DFT results

r2SCAN predicts that Ti2BC (No. 166) has a ρ of 4.59 g/cm³, a formation energy ΔEcp relative to the most competing phases of 46 meV per atom, a cohesive energy of 6.73 eV atom⁻¹ and a total DOS at the Fermi energy of 0.35 per eV per atom.
r2SCAN predicts that Ca2SnO4 (Pbam) has a me* of 0.40 m_e.
r²SCAN+rVV10 predicts that Li2YS2 (No. 194) has a volume per atom of 17.6 Å³/atom.
r2SCAN predicts that RbNa2O(OH) (No. 107) has a net magnetic moment μ of 0.00 Bohr magnetons per atom.
r2SCAN gives KBiS2 (No. 166) a computed Kane energy EP of the lowest direct interband transition of 0.38 eV and a computed absorption onset relative to the band gap of 0.57 eV.
r2SCAN predicts that CuGa3P2S2 (No. 31) (temperature: 300) has a four-phonon scattering rate of heat-carrying phonons normalized to their total rate at 300 K (Boltzmann equation, r2SCAN functional) of 8 % and a phonon MFP at 50% of cumulative κL at 300 K from the Boltzmann transport equation with r2SCAN of 286.4 nm.
r²SCAN, averaged at 300 K predicts that Ca2Fe2N3 (C2/m) has a direction-averaged hole mass of 1.46 m_e.
an optimally tuned hybrid (PBE-based, with a spin-orbit correction) gives In2Ga4O9 (No. 193) an offset of the lowest direct gap above the band gap, calculated with the optimally tuned hybrid of 0.12 eV.
r2SCAN gives α-ZrI2 a me* of 1.03 m_e.
HSE06 with spin-orbit coupling predicts that CuHgTaTe4 (No. 82) has a computed band-gap energy of 0.00 eV.
r²SCAN, of the electrons alone, at long wavelengths predicts that PbGeS3 (No. 62) has an optical refractive index of 3.170 and a refractive index anisotropy (Δn) of 0.311.
r2SCAN gives PbY2O4 (No. 227) a ρ of 6.33 g/cm³, a formation energy ΔEcp relative to the most competing phases of 96 meV per atom and a cohesive energy of 6.23 eV atom⁻¹.
r²SCAN+rVV10 with independent particles and HSE06's gap gives ThTiBr4Cl4 (C2) an electronic contribution to the relative permittivity at the independent-particle level of 3.94, an Abbe number (νd) of 12.4, a difference in optical absorption threshold between polarizations of 0.16 eV, a theoretical maximum solar cell efficiency for a film 500 nm thick of 2.9 % and an absorption coefficient at 589 nm of 0.00 per μm.
linear response in r²SCAN gives ScGe2 (No. 63) an electron-phonon coupling constant λ of 0.50.
r²SCAN+rVV10 predicts that ThMgNi2Bi2 (P-4m2) has a heat of formation of -0.40 eV atom⁻¹.
GW (G0W0@r²SCAN) gives Ga2Sb2Te5 (P3m1) (start: r²SCAN) a computed band-gap energy of 0.86 eV.
HSE06 gives CsRbSnF4 (No. 62) a computed minimum direct energy gap of 2.24 eV.
r²SCAN+U predicts that Tl3FeF6 (Fm-3m) has a largest local moment of 4.07 μ_B, a magnetisation μ0M of 0.00 T and an energy of the lowest non-ferromagnetic order relative to the ferromagnetic state of -6 meV per magnetic atom.
PBE gives SrAgP (P63/mmc) a ρ of 5.29 g/cm³, a formation energy ΔEcp relative to the most competing phases of -63 meV per atom and a cohesive energy of 3.32 eV atom⁻¹.
r²SCAN+rVV10 predicts that CsScS2 (No. 194) (remark: without LO-TO splitting) has a maximum zone-center phonon frequency (no LO-TO splitting) of 368 1/cm.
r2SCAN predicts that Pb(SCN)2 (No. 15) has a net magnetic moment μ of 0.00 Bohr magnetons per atom.
r2SCAN gives NaTcO4 (No. 121) a ρ of 3.45 g/cm³ and a formation energy ΔEcp relative to the most competing phases of 40 meV per atom.
r²SCAN+rVV10 gives Li4Zn5Si3 (No. 156) a net magnetic moment μ of 0.00 Bohr magnetons per atom.
r²SCAN with spin-orbit coupling gives K3InSbAs (No. 26) a VB-edge spin splitting Δv from r2SCAN of 0.000 meV, a r2SCAN-calculated Rashba SOC parameter α of the VB edge of 0.06 eV Å, a r2SCAN share of the spin texture along one axis near the VBM of 100 %, an overall uniaxial spin fraction at the valence band maximum in r²SCAN of 100 % and a r²SCAN spin-splitting energy ΔE at the CBM of 0.000 meV.
a learned potential, harmonic, on a structure that the potential relaxed and DFT didn't predicts that Ca7Mg2W3O18 (No. 2) has a lowest Γ-point optical phonon frequency from a machine-learned potential (negative if imaginary) of 69 1/cm, a MLIP highest zone-center phonon frequency without the non-analytical correction of 853 1/cm, a MLIP-predicted frequency of the softest cell-doubling mode (negative for an unstable mode) of -40 1/cm, a largest imaginary phonon frequency from a machine-learning potential (given as negative, 0 if none) of -40 1/cm and a highest phonon wavenumber calculated with a machine-learning force field of 855 1/cm.
r²SCAN+rVV10 predicts that CsCrH3 (No. 140) (remark: or more) has a highest hole effective mass in any crystal direction of 50 m_e.
r2SCAN predicts that KSCN (No. 31) has a max. k_t² of 1.0 %, a maximum longitudinal piezoelectric stress coefficient of 0.10 C/m², a maximum effective transverse piezoelectric coefficient e31,f of 0.12 C/m², a max. harvester FoM e31,f²/ε of 0.4 GPa, a minimum principal piezoelectric strain coefficient for a field along the polar axis of -5.7 pC/N and a k²_max (thickness-shear mode) of 3.8 %.
anisotropic Eliashberg theory in r²SCAN predicts that Pt4Zn3Ge5 (No. 215) has an anisotropic Migdal–Eliashberg critical temperature Tc calculated with r²SCAN of 3.4 K.
an independent-particle absorption spectrum (r²SCAN, shifted to HSE06's gap) predicts that Sr2(O2)F2 (No. 12) (remark: by direct transitions alone, 0.17 eV above the indirect gap) has a photon energy at which the absorption coefficient reaches 1 μm⁻¹ of 5.59 eV.
PET-OMat, Reuss's bound at 300 K (on a structure that the potential relaxed and DFT didn't) predicts that PaRe2 (No. 141) has a MLFF Reuss bound on the bulk modulus at T = 300 K of 209 GPa.
r2SCAN predicts that NaLi3SiO4 (No. 87) has a net magnetic moment μ of 0.00 Bohr magnetons per atom.
r2SCAN gives Ba2HfPoO6 (No. 225) a me* of 1.04 m_e.